compound; symmetry; system; method; remark; net p spin on the atom (in its PAW sphere) [electrons]
monoclinic HfO2; P21/c; Sn on Hf's site next to interstitial Cu, charge 0, spin 1/2, about C1 symmetry, nucleus: O with 1 Sn at 2.15 Å and 3 Hf at 2.15 to 2.23 Å, 2.15 Å from the atom with the most spin; HSE06 hybrid DFT; this charge is never the stable one; 0.038